Simulation summary

Formula & Symmetry & Method & Remark & Result \\
\hline
P-3m1 HfS2(0001) on Fm-3m HfO2(111), fit 2 & - & r2SCAN+rVV10 with HSE06 band edges & - & valence-band offset (HfS2 minus HfO2) 1.10 eV; conduction-band offset (HfS2 minus HfO2) -2.49 eV \\
NbC(100)/1L-MoSSe (S side down) junction & - & r2SCAN+rVV10 & - & work per unit area to rigidly separate the interface 0.788 J/m^2; interlayer spacing at the contact 2.91 Å; contact work function 3.75 eV; change in E_vac after adding the 2D layer 0.121 eV \\
AlSc3O & Pm-3m, No. 221 & r2SCAN & - & V/N 16.7 Å³ per atom \\
Ru(10-11)/1L-WSSe (Se side down) junction & - & r2SCAN+rVV10 with HSE06 band edges & this method failed a lab check: a barrier's change between two contacts, against spectra & barrier height Φ_Bn 0.995 eV; barrier height Φ_Bp 0.935 eV \\
Ti3N & R-3m, No. 166 & r2SCAN & - & mass density 4.79 g/cm³; energy above the convex hull of competing phases 68 meV per atom; cohesive energy 5.74 eV/atom; DOS at E_F 0.70 per eV per atom \\
P-3m1 PdTe2(0001) on Fm-3m Li2Te(111) & - & r2SCAN+rVV10 with HSE06 band edges & this method failed a lab check: a barrier's change between two metals on one substrate & barrier height Φ_Bn 2.44 eV; barrier height Φ_Bp 0.478 eV \\
MAX-phase AlTi2N & - & r2SCAN & - & V/N 13.1 Å³ per atom \\
hexagonal MoTe2(0001) covered by cubic CuI(110) & - & r2SCAN+rVV10 & - & work of separation per unit area 0.193 J/m^2; shortest distance across the interface 3.79 Å; interface dipole barrier -0.161 eV \\
I4/mmm ZrAl3(001) on Pm-3m SrTiO3(100) & - & r2SCAN+rVV10 with HSE06 band edges & this method failed a lab check: a barrier's change between two metals on one substrate & barrier height Φ_Bn 0.207 eV; barrier height Φ_Bp 3.13 eV \\
NaI(100) grown on SnTe(100) & - & r2SCAN+rVV10 with HSE06 band edges & - & valence-band offset (NaI minus SnTe) -2.40 eV; conduction-band offset (NaI minus SnTe) 1.81 eV \\
P4/mmm Ba2Nb5O9(001) on Pm-3m BaZrO3(100) & - & r2SCAN+rVV10 & this method failed a lab check: work of separation & work of separation per unit area 2.66 J/m^2 \\
InGaAs (In fraction 0.3125)/AlAs interface, strained to In0.25Ga0.75As (001) & - & HSE06+SOC & - & conduction-band offset (AlAs minus In0.3125Ga0.6875As) 0.495 eV; valence-band offset (In0.3125Ga0.6875As minus AlAs) 0.538 eV; computed bandgap of In0.3125Ga0.6875As 0.809 eV; computed bandgap of AlAs 1.84 eV \\
SrTiO3(110) covered by V3Si(110) & - & r2SCAN+rVV10 & this method failed a lab check: work of separation & work of separation per unit area 2.55 J/m^2 \\
AlN(11-20) covered by Cu3Al(001), coincidence cell 2 & - & r2SCAN+rVV10 & - & shortest distance across the interface 1.91 Å; interface dipole barrier 0.457 eV \\
Fm-3m LiBr(100) on F-43m ZrCoBi(100) & - & r2SCAN+rVV10 & - & work of separation per unit area 0.604 J/m^2; shortest distance across the interface 2.43 Å; interface dipole barrier -0.681 eV \\
NaBr(100) covered by VN(100) & - & r2SCAN+rVV10 & this method failed a lab check: work of separation & work of separation per unit area 0.377 J/m^2 \\